We ran r2SCAN meta-GGA on an isolated Ge impurity in MgSi23 (magnesium silicide) [Pm-3n] and found that its enthalpy of solution of Ge is -0.03 eV, its E_sol(Ge) at the solubility limit is 0.41 eV and its volume change per Ge solute atom is 2.8 Å³.
When Y4O4S3 [Amm2] is calculated with HSE06 hybrid DFT, the calculated lowest direct bandgap is 3.07 eV and the calculated energy gap including spin-orbit interaction is 3.07 eV.